the reaction Ta(NH)F2* → Ta(NH)F* + F* on N-terminated ε-TaN(10-11)
functional: rev-vdW-DF2
remark: an earlier saddle may be higher
Ta-F distance in the transition state (breaking bond): 2.99 Å
magnitude of the transition state's imaginary frequency (rigid slab): 123 cm-1
net Bader charge on the adsorbate in the transition state: -0.34 e
zero-point correction to the forward barrier: -0.02 eV